Q: What does the single-layer tool (HSE06, on r2SCAN+rVV10's structure) give for Mo2CCl2 [P-3m1]?
A: The band gap of a free layer in HSE06 is 1.32 eV.

Q: What does r2SCAN meta-GGA give for N₂NaRe [P6₃/mmc, hexagonal]?
A: The magnetic moment is 0.00 μB per atom.

Task: estimate the r2SCAN meta-GGA result for the (031) facet of BaCuSi [Immm, orthorhombic].
Answer: work function 2.86 eV

Task: estimate the r2SCAN+rVV10 result for OTl₂ [P6₃/mmc, hexagonal].
Answer: exfoliation energy 23.2 meV/Å² and exfoliation energy without the dispersion term 7.6 meV/Å²

Q: What does the study of a defect (r2SCAN+rVV10, against HSE06's band edges) give for Sb on Te's site in GaTeCl [Pnnm]?
A: The defect's formation energy in mid-gap, under the growth that favours it is 0.45 eV.

Task: estimate the r2SCAN+rVV10 result for the (21-31) facet of CsIXe₃₄ [P-6m2, hexagonal].
Answer: surface energy 0.08 J/m²

Task: estimate the r2SCAN+rVV10 result for the (013) facet of AsLiSr [Pnma, orthorhombic].
Answer: surface energy 0.88 J/m²

Task: estimate the r2SCAN meta-GGA result for PbMg3Ti4O12 [R-3].
Answer: shear modulus 40 GPa and Young's modulus 97 GPa

Task: estimate the r2SCAN meta-GGA result for Bi₂O₄Ti₅ [I4/mmm, tetragonal].
Answer: density 6.68 g/cm³, energy above competing phases 129 meV/atom, cohesive energy 5.53 eV/atom and states at Fermi level 0.46 per eV per atom

Q: What does r2SCAN+rVV10 give for the (001) surface of Hg2TiTe4 [I-4]?
A: The surface energy is 0.25 J/m².

Q: What does r2SCAN+rVV10 give for the (120) facet of Al₂CuN₄P [Pmn2₁, orthorhombic]?
A: The surface energy is 2.28 J/m².

Q: What does r2SCAN+rVV10 give for GaInSb₂ [Pna2₁, orthorhombic]?
A: The density is 5.67 g/cm³, the energy above competing phases is 15 meV/atom and the cohesive energy is 3.01 eV/atom.

Q: What does HSE06 hybrid DFT give for CdO₁₆Sn₁₂Sr₃ [P3, trigonal]?
A: The formation energy is -1.53 eV per atom.

Task: estimate the HSE06 hybrid DFT result for HfO₂₈Si₈TcY₆ [P1, triclinic].
Answer: theoretical band gap 3.32 eV

Task: estimate the vdW-DF-cx result for H₂O₆Sc₂SeY₂ [Cmmm, orthorhombic].
Answer: theoretical band gap 1.71 eV

Q: What does HSE06 hybrid DFT give for Ag₁₅Al₇B₈BeEuO₃₂ [P1, triclinic]?
A: The theoretical band gap is 0.11 eV.